DFT results

formula  space group  method  bulk modulus K [GPa]  experiment
As2Hf  Pnma  r²SCAN  122  -
Tl3W2Cl9  P63/mmc  r2SCAN+U+rVV10  22  -
IrNi5  Amm2  r²SCAN  231  -
In  R-3m  r²SCAN  40  In (I4/mmm): bulk modulus = 39.23 GPa (298 K)